Calculated properties

When CsIr2SiAs [I4mm] is calculated with r²SCAN, the formation energy per atom is -0.57 eV/atom. We ran r²SCAN on CuAu-I-type MnPd and found that its crystal density is 9.12 g/cm3, its E_coh is 4.21 eV/atom and its DOS at the Fermi level is 0.115 per eV per atom.